First-principles data

Crystal	Symmetry	Case	Theory	Ionization potential (IP) [eV]
Ba<sub>4</sub>Bi<sub>2</sub>Te	I-42d	(100) face	DFT (r2SCAN)	3.6
RbNiO2	I-42d	(110) surface	DFT (r2SCAN)	4.3
ScTiO<sub>3</sub>	R-3	(0001) face	DFT (r2SCAN)	3.2
Fe2GeO5	P2/m	(11-1) surface	DFT (r2SCAN)	5.9